Calculated properties

PBEsol+SOC gives ZrCo5 (F-43m) a magnetic moment per atom of 1.08 μB per atom. v2-sregTM predicts that ordered Fe3Sn0.5Si0.5 (P4/mmm) has a magnetic moment per atom of 1.50 μB per atom.